DFT results

When the band of the symmetric Si-C stretch of CH3 bonded to Si (mixed with the rock of CH3 bonded to Si; motion of the slab's own bonds; one mode per cell) on amorphous SiO2 with 4.1 Si-CH3 per nm² (1.5 nm² per periodic cell) is calculated with r2SCAN+rVV10 (remark: one small patch, and a learned potential made the glass), the mean length of the stretching bonds is 1.845 Å and the Cartesian force constant between the bond's two atoms (along the bond) is 16.2 eV/Å².

When the band of the symmetric Si-H stretch of SiH2 bonded to Ge and Si (mixed with the Si-H stretch of SiH3 bonded to Si; one mode per cell) at the reacting site after the step Si2H6(g) → Si2H5* + H* (at neighbouring atoms of two dimers in one row (bare Si and bare Ge)) on clean, 2×1-reconstructed (001) face of silicon (2.4 nm² per periodic cell) is calculated with PBEsol (remark: the product may have lower forms), the mean length of the stretching bonds is 1.501 Å.